{"formula": "the reaction Ni(tmeda)* → Ni(CH3N(CH3)CH2CHN(CH3)CH3)* + H* on Al-terminated NiAl(100)", "case": "tmeda: tetramethylethylenediamine", "xc": "harmonic transition-state theory on RPBE//rev-vdW-DF2", "remark": "the barrier may be too low, as DFT didn't follow the whole path", "log10 k_fwd (s⁻¹) at 200 °C": 3.5, "log10 k_fwd (s⁻¹) at 300 °C": 5.3, "log10 k_fwd (s⁻¹) at 400 °C": 6.6, "lg(k_rev/s⁻¹) at 300 °C, site-normalised, unit coverages": 1.4}